DFT results

1. MnAl (manganese aluminum) [Pm-3m], Re-for-Al substitution, 1/16 substitution: vdW-DF-cx (remark: doubtful) electronic DOS in a window of about ±0.4 eV centered on the Fermi energy 1.168 states/eV per atom, spin polarisation in the vicinity of the Fermi level -52.59 %, total magnetization of the cell 26.57 μ_B, maximum local spin moment 2.177 μ_B
2. arsenopyrite-type rhodium diphosphide [P2₁/c]: PBEsol ΔH_f -0.73 eV/atom
3. Ca-Zn-Ga compound Ca₅Zn₄Ga [P4/mmm], (1 0 1) surface, 10.6 Å thick film: SG4 (remark: doubtful: it includes the strain energy of another functional's geometry) E_surf 0.93 J/m²
4. cadmium mercury zinc sulfide (Cd₃HgZnS₅) [R3m]: PBEsol V/N 23.7 A^3/atom
5. NpAsSe [P4/nmm], neutral Np vacancy, 24-atom cell, μ_i = μ_i(pure element): PET-OMat-S (machine-learned potential) formation enthalpy 2.97 eV
6. Pd4Ni2Ge2Si [Amm2], (010) surface, 5.4 Å film: N12 electron work function 4.27 eV
7. Zr₄SeS₃ [C2]: PBEsol mixing enthalpy with respect to I41md ZrS and I41md ZrSe 16.55 meV atom⁻¹
8. TaWMo2 [Immm]: r²SCAN+SOC V/N 16.2 A^3/atom
9. InAl₃Sb₂As₂ [P1]: r2SCAN V/N 27.3 A^3/atom
10. potassium sodium niobium oxide (K₂NaNbO₄) [I-4], Sr-for-K substitution (site 2 of 2), 1/10 substitution: PBEsol substitution energy -0.10 eV
11. tungsten arsenide (WAs) [I4₁md], (1 1 0) surface, 3.5 Å thick film: PBEsol electron work function 4.54 eV
12. calcium silver tin sulfide (CaAg₂SnS₄) [I-42m], (1 0 0) surface, 6.1 Å thick film: MACE-MPA-0+D3(BJ) (machine-learned potential) E_surf 0.74 J/m²
13. In3GaAs2Sb2 [Pmm2]: MACE-MPA-0 (machine-learned potential) V/N 31.3 A^3/atom
14. Sn₅Ge₇Si₄ [P3m1], In-for-Sn substitution (next to 4 Ge), 1/15 substitution: r2SCAN (remark: doubtful) total magnetization of the cell 0.332 μ_B, maximum local spin moment 0.024 μ_B
15. Ta-Rh compound Ta₄Rh₃ [P6/mmm]: OFR2 electronic DOS in a window of about ±0.4 eV centered on the Fermi energy 0.767 states/eV per atom
16. Cu₂GeTe₃ (copper germanium telluride) [Imm2], (0 1 0) surface, 12.6 Å thick film: GAM electron work function 4.45 eV